Computed values

HSE06 hybrid DFT predicts that Na2SnO2 [C2/c] has a computed minimum direct band gap of 3.04 eV.
HSE06+D3 gives ClInTe [Pnnm] a net magnetization of 0.00 μ_B/atom.
r2SCAN meta-GGA predicts that As$_2$O$_6$Sr [P$\bar{3}$1m] has a cell volume per atom of 12.5 Å3/atom.
r2SCAN meta-GGA gives Na3PO4 [P21/m] a formation energy ΔE$_{cp}$ relative to the most competing phases of 19 meV/atom.